[transition-state theory on optB88-vdW//r2SCAN+rVV10] bare Cu(110) surface, reaction Hf(NMe2)4 → C8H23HfN4* + H* (by C-H scission; Hf(NMe2)4 = tetrakis(dimethylamido)hafnium) at a full inhibitor layer of butanethiol (bound by BuSH → C4H9S* + ½ H2; 5.6 per nm²), 1.08 nm² supercell, gas pressure 10 Pa (remark: not checked against measurements; a surface atom is drawn up, over an unknown barrier; from a constrained structure, not a true saddle; the final products' energy is unknown; the inhibitors move aside, over an unknown barrier; with estimated vibrations): log10 of net reaction events per site per second at 150 °C, disregarding competing reactions = -39.6, log10 of net reaction events per site per second at 250 °C, disregarding competing reactions = -33.1, log10 of net reaction events per site per second at 350 °C, disregarding competing reactions = -28.6
[r2SCAN meta-GGA] hcp-Ru STGB (20-21)[1-210] with P solute, one solute per 0.72 nm² of boundary area (remark: this method missed its lab check): ΔE_seg for the most stable segregation site, bulk Ru substitutional reference (negative = attractive) = -1.37 eV